DFT (r2SCAN) run on ordered Mg0.5Zn0.5Se (P3m1, no. 156), (11-20) surface, t_film = 6.2 Å finished: specific surface energy = 0.45 J/m^2